| Compound | Symmetry | Functional | Cell volume per atom [Å³/atom] |
|---|---|---|---|
| Ga<sub>6</sub>P<sub>3</sub>SbAs<sub>2</sub> | Cm | MS-PBEl | 23 |
| ordered HgS<sub>0.25</sub>Se<sub>0.75</sub> | R-3m | r²SCAN | 23 |